Zn2TeSe (space group P-4m2) was studied in DFT-PBEsol, where its cell volume per atom equals 25.1 Å3/atom.